Calculations on vacancy-trapped nitrogen in Pt (Fm-3m) (N next to 4 Pt) with r2SCAN meta-GGA (remark: run without spin, though r2SCAN would give the crystal moments) yield a shortest N-Pt interatomic distance of 1.93 angstrom, a distance from N to the nearest occupied ideal Pt lattice site of 1.64 angstrom and a separation between the nitrogen atom and the closest vacant platinum lattice site of 4.2 angstrom.